Task: estimate the PET-OMat-S+D3(BJ) (machine-learned potential) result for a nanosheet of Zn6P3ICl2 (remark: doubtful: the cell and its end members may not have kept one structure).
Answer: ΔE_mix vs. isostructural 2D Zn2PI and 2D Zn2PCl -7.478 meV per atom